Computed values

With r2SCAN+rVV10, we obtain for a slab model of the orthorhombic Pca21 Hf0.5Zr0.5O2 (011) surface (free-standing, 8 cation layers) (spontaneous polarization along c, Hf/Zr/Hf/Zr plane sequence, top and bottom surfaces each with 1 NH3 added per 37 Å²) (remark: not checked against measurements; includes the effect of the field from its faces' net charge; it may have no barrier to the lower form; only metastable) a slab energy in excess of the bulk crystal and free NH3 at 0 K, divided by the total area of both surfaces of 1.430 J m⁻², an excess energy over the bulk monoclinic (P21/c) polymorph and free NH3 molecules at 0 K of 456.7 meV per cation and an E − E_min (E_min: lowest energy found for this film) of 57 meV per cation.